Computed values

compound  symmetry  case  theory  remark  energy relative to the P-6m2 order with 15% unlike pairs [meV/atom]
ordered NbS1.5Se0.5  P-6m2, hexagonal  P-6m2 ordering, 20% unlike pairs  PET-OMAD-S (machine-learned potential)  doubtful: it includes the strain energy of another functional's geometry  -3.205